First-principles data

| Formula | Case | Method | Remark | q(EF = E_VBM), 4H-SiC [e] | Stable defect charge in the n-type limit (EF = E_CBM) of 4H-SiC [e] |
|---|---|---|---|---|---|
| C dangling bond (backed by three Si, a C adatom over a second-layer C) with added OH near the interface of SiO2 on the polar faces of 4H-SiC | 0.4 Å from interface 1 on the amorphous SiO₂ side, Si-face (0001) 4H-SiC/SiO₂ interface | HISS | one site in one model; shallow levels aren't counted; a lower structure may be missing; the defect moves or rebonds away from this site; its depth differs with its charge | 2 | 0.00 |